First-principles data

We ran r2SCAN on ordered EuCd$_{0.5}$Zn$_{0.5}$ (space group #123) and found that its states at the Fermi level per eV per atom of its element (Eu 5d) is 0.59, its states at the Fermi level per eV per atom of its element (Eu 4f) is 0.47, its states at the Fermi level per eV per atom of its element (Cd 4d) is 0.007 and its states at the Fermi level per eV per atom of its element (Zn 3d) is 0.006.